First-principles data

When MoAu3 (P6_3/mmc) is calculated with PBEsol, the C33 is 368.4 GPa, the C44 is 67.51 GPa, the isotropic Poisson ratio (VRH) is 0.385, the vL (polycrystal) is 3.931 km s⁻¹, the polycrystalline transverse sound velocity is 1.701 km s⁻¹ and the elastic Debye temperature θD is 224.0 K.
We ran r²SCAN+rVV10 on CdSbP (P3m1) and found that its C33 is 93.54 GPa, its C44 is 32.81 GPa, its isotropic Poisson ratio (VRH) is 0.298, its vL (polycrystal) is 3.898 km s⁻¹, its polycrystalline transverse sound velocity is 2.091 km s⁻¹ and its elastic Debye temperature θD is 245.0 K.
We ran PBEsol on Hf2Ta3VC6 (P-3m1) and found that its C33 is 545.0 GPa, its C44 is 242.1 GPa, its isotropic Poisson ratio (VRH) is 0.214, its vL (polycrystal) is 6.774 km s⁻¹, its polycrystalline transverse sound velocity is 4.088 km s⁻¹ and its elastic Debye temperature θD is 605.5 K.
When gallium orthophosphate (I-4) is calculated with PBEsol, the C33 is 54.39 GPa, the C44 is 17.83 GPa, the isotropic Poisson ratio (VRH) is 0.190, the vL (polycrystal) is 3.998 km s⁻¹, the polycrystalline transverse sound velocity is 2.473 km s⁻¹ and the elastic Debye temperature θD is 328.7 K.
We ran PBEsol on BaPtZn2Si (I4mm) and found that its C33 is 127.8 GPa, its C44 is 38.97 GPa, its isotropic Poisson ratio (VRH) is 0.330, its vL (polycrystal) is 3.845 km s⁻¹, its polycrystalline transverse sound velocity is 1.938 km s⁻¹ and its elastic Debye temperature θD is 238.4 K.
We ran PBEsol on Sr2Cu2SSeF2 (P4mm) and found that its C33 is 94.43 GPa, its C44 is 39.09 GPa, its isotropic Poisson ratio (VRH) is 0.289, its vL (polycrystal) is 4.614 km s⁻¹, its polycrystalline transverse sound velocity is 2.513 km s⁻¹ and its elastic Debye temperature θD is 325.1 K.
We ran PBEsol on HfCu2Al (P6_3/mmc) and found that its C33 is 271.0 GPa, its C44 is 77.94 GPa, its isotropic Poisson ratio (VRH) is 0.268, its vL (polycrystal) is 5.211 km s⁻¹, its polycrystalline transverse sound velocity is 2.933 km s⁻¹ and its elastic Debye temperature θD is 395.9 K.
When Ca2CuAl7 (P4mm) is calculated with PBEsol, the C33 is 143.0 GPa, the C44 is 52.72 GPa, the isotropic Poisson ratio (VRH) is 0.230, the vL (polycrystal) is 6.698 km s⁻¹, the polycrystalline transverse sound velocity is 3.966 km s⁻¹ and the elastic Debye temperature θD is 485.9 K.
We ran PBEsol on GaBP2 (P3m1) and found that its C33 is 310.4 GPa, its C44 is 66.40 GPa, its isotropic Poisson ratio (VRH) is 0.205, its empirical Vickers hardness estimate is 12.35 GPa, its vL (polycrystal) is 7.617 km s⁻¹ and its polycrystalline transverse sound velocity is 4.638 km s⁻¹.
When Mg2RhIn3 (R-3m) is calculated with PBEsol, the C33 is 162.7 GPa, the C44 is 40.79 GPa, the Γ-point frequency of the computational cell's topmost phonon branch is 255.9 cm-1, the isotropic Poisson ratio (VRH) is 0.344, the vL (polycrystal) is 4.085 km s⁻¹ and the polycrystalline transverse sound velocity is 1.992 km s⁻¹.
We ran PBEsol on SrTlB2O6 (R-3) and found that its C33 is 95.50 GPa, its C44 is 34.77 GPa, its isotropic Poisson ratio (VRH) is 0.353, its vL (polycrystal) is 4.954 km s⁻¹, its polycrystalline transverse sound velocity is 2.364 km s⁻¹ and its elastic Debye temperature θD is 337.1 K.
When Rb4ZnSb2 (R-3m) is calculated with PBEsol, the C33 is 30.95 GPa, the C44 is 2.62 GPa, the isotropic Poisson ratio (VRH) is 0.316, the vL (polycrystal) is 2.396 km s⁻¹, the polycrystalline transverse sound velocity is 1.243 km s⁻¹ and the elastic Debye temperature θD is 115.6 K.